Simulation summary

HSE06 ΔSCF on r2SCAN+rVV10 geometries gives a Hf atom (in H2HfO2; bonded to 2 O, and to 2 O of the surface) of the adsorbed product of the step O-H* + O-Hf(OH)3* → (O)2Hf(OH)2* + H2O (earlier: HfCl4 binds at O-H and loses Cl as HCl, then H2O replaces the grafted group's Cl with OH, releasing HCl (three times)) on hydroxylated (1̄11) face of monoclinic-phase HfO₂ bearing 2.3 terminal and 2.3 bridging OH groups per square nanometer (θ = 0.76 nm⁻²) (remark: its lab check passed, but had no case like this; the product may have lower forms; less sure for a transition metal in a compound) a Hf 4f7/2 CLS relative to the substrate component of 0.32 eV.